Crystal, Theory, Remark, Result
Cs2ZrCl6(111)/RbPrSe2(0001) junction, r2SCAN+rVV10, -, interface separation energy 0.36 J/m^2; shortest nearest-neighbour distance across the interface 3.25 Å; interface dipole potential 1.55 eV
LiBr(110)/AlGaN2(100) [wurtzite (11-20)] junction, r2SCAN+rVV10, -, interface separation energy 0.87 J/m^2; shortest nearest-neighbour distance across the interface 1.91 Å; interface dipole potential -0.53 eV
FeNi(101)/SrMg2Bi2(0001) junction, r2SCAN+rVV10, this method failed a lab check: work of separation, interface separation energy 1.84 J/m^2
BaF2(111)/SrCN2(01-12) junction, r2SCAN+rVV10, -, interface separation energy 0.68 J/m^2; shortest nearest-neighbour distance across the interface 2.42 Å; interface dipole potential -0.25 eV
ScAlN2(010) [wurtzite (10-10)]/TiNiSn(110) junction, r2SCAN+rVV10, -, interface separation energy 2.17 J/m^2; shortest nearest-neighbour distance across the interface 1.94 Å; interface dipole potential -2.26 eV
ZrSi2(010)/Ni2In3(0001) junction, r2SCAN+rVV10, -, interface separation energy 2.39 J/m^2; shortest nearest-neighbour distance across the interface 2.73 Å; V_CPD -0.22 eV
P42/mnm MgF2(110) on Fddd BaAu2P4(011), r2SCAN+rVV10, -, interface separation energy 0.54 J/m^2; shortest nearest-neighbour distance across the interface 2.46 Å; interface dipole potential 0.21 eV
RuAl(110)/W2C(010) junction, r2SCAN+rVV10, -, interface separation energy 4.81 J/m^2; shortest nearest-neighbour distance across the interface 2.04 Å; V_CPD 0.11 eV